First-principles data

Calculations on the (0001) surface plane of Mg₂PdAl (P6₃/mmc) (12.9 Å film) with rev-vdW-DF2 (remark: doubtful) yield a D(E) averaged from about 0.2 eV below to about 0.2 eV above E_F of 0.345 states/eV per atom.
With LDA, we obtain for a P-for-O substitution (14-fold site) in La₃SiN₃O₂ (Fmm2) (1 in 8) (remark: doubtful: the moment doesn't fit the electron count, so bands are partly filled on this k-mesh) a total magnetization of the cell of 0.567 μB and a max. atomic spin moment m_s of 0.043 μB.
With PBEsol+D3, we obtain for the (010) surface plane of Mg₂Cd₂ZnS₅ (Cm) (4.0 Å film) (remark: doubtful: it includes the strain energy of another functional's geometry) a surface energy σ of 0.66 J/m².
Calculations on a neutral C interstitial defect in Tc₂P₃ (C2/m) (30-atom cell, P-rich) with r2SCAN+rVV10 (remark: doubtful: it includes the strain energy of another functional's geometry) yield a formation energy of 3.24 eV.
Calculations on a Co-for-Ge substitution in Hf₅Ge₃ (P6₃/mcm) (1 in 12) with r²SCAN yield a lattice parameter a of 7.931 Å, a unit cell dimension c of 5.553 Å, an average nearest-neighbor distance at the 11-coordinate dopant site of 2.868 Å and a relative change in volume per atom of -0.400 %.
With HSE06, we obtain for the (10-10) surface plane of YCu₃Ga₂ (P6₃/mmc) (10.6 Å film) (remark: doubtful: it includes the strain energy of another functional's geometry) a surface energy σ of 1.52 J/m².
Calculations on Ru₂In₃Pb (Fmmm) with HSE06 yield a D(E) averaged from about 0.4 eV below to about 0.4 eV above E_F of 0.403 states/eV per atom and a largest normal-mode wavenumber at the simulation cell's Brillouin-zone center of 237.1 1/cm.
With PET-OMat-S (machine-learned potential), we obtain for Mg₂YCu₉ (R-3m) a polycrystalline shear modulus in the Voigt-Reuss-Hill approximation of 39.43 GPa, a Hill-averaged Young's modulus of 104.5 GPa, an elastic stiffness c11 of 149.4 GPa, an elastic stiffness c12 of 73.00 GPa, an elastic stiffness c13 of 70.88 GPa and an elastic stiffness c33 of 167.3 GPa.
With r²SCAN, we obtain for Co substituting for Ni (9-fold site) in MgScNi (P31m) (1 in 9) a lattice parameter a of 6.997 Å, a unit cell dimension c of 3.707 Å, an average nearest-neighbor distance at the 9-coordinate dopant site of 2.740 Å and a relative change in volume per atom of -0.282 %.
Calculations on PtCo₂Rh₃Al₆ (Cmmm) with GAM (remark: doubtful: it includes the strain energy of another functional's geometry) yield a ΔH_f of -0.82 eV/atom.
With LDA, we obtain for a neutral native Ge interstitial in Ge₂Si₉C (Cm) (36-atom cell, from the pure elements) (remark: doubtful: it includes the strain energy of another functional's geometry) a formation energy of 3.09 eV.
With HISS, we obtain for an Al-for-Cu substitution in infinite-layer SrCuO₂ (12.5% Al) a D(E) averaged from about 0.4 eV below to about 0.4 eV above E_F of 0.122 states/eV per atom.
With GGA-PBEsol, we obtain for a La-for-Ca substitution (9-fold site) in Ca₅Cu₂Cd (Fmmm) (1 in 20) an energy of substitution of 0.23 eV.
With LDA (VWN), we obtain for Sc4Pd2HgIn (C2/m) a D(E) averaged from about 0.4 eV below to about 0.4 eV above E_F of 0.887 states/eV per atom.
With LDA, we obtain for neutral antisite Al on the Pt sublattice in RhPtNiAl₃ (P4mm) (24-atom cell) a D(E) averaged from about 0.4 eV below to about 0.4 eV above E_F of 0.359 states/eV per atom.
With PET-OMat-S (machine-learned potential), we obtain for Co₄CN (Fdd2) a mean atomic volume of 9.1 Å^3/atom.
With r2SCAN+D3(BJ), we obtain for ScHfTe₄ (P2/m) a ΔH_f of -1.06 eV/atom.
Calculations on a film with its surfaces parallel to the (001) planes of NiAu (about 14 Å thick) with HSE06 yield a calculated electronic band gap of 0.00 eV.
With r2SCAN+D3(BJ), we obtain for Ta₂CS₂ (C2/m) a lattice parameter a of 5.672 Å, a unit cell dimension b of 3.270 Å, a unit cell dimension c of 8.759 Å, a ρ_calc of 9.174 g cm⁻³, an average nearest-neighbour interatomic distance of 2.327 Å and a mean S–neighbor distance (3 nearest neighbors) of 2.478 Å.
With HLE16, we obtain for a neutral Cs monovacancy in CsBaIrH₆ (F-43m) (72-atom cell) a total magnetization of the cell of 0.999 μB and a max. atomic spin moment m_s of 0.162 μB.
With GGA-PBEsol, we obtain for TiRh₂Sn (Immm) a mean atomic volume of 15.3 Å^3/atom.
Calculations on a neutral N monovacancy in TaN (I4₁md) (36-atom cell) with mBEEF (remark: doubtful: the moment doesn't fit the electron count, so bands are partly filled on this k-mesh) yield a total magnetization of the cell of 0.630 μB and a max. atomic spin moment m_s of 0.075 μB.
With GGA-PBEsol, we obtain for the (11-20) surface plane of CuCrS₂ (R3m) (3.5 Å film) a surface energy σ of 0.56 J/m².
Calculations on a neutral Au vacancy in BaInAuGe2 (I4mm) (25-atom cell) with HSEsol yield a D(E) averaged from about 0.4 eV below to about 0.4 eV above E_F of 0.339 states/eV per atom.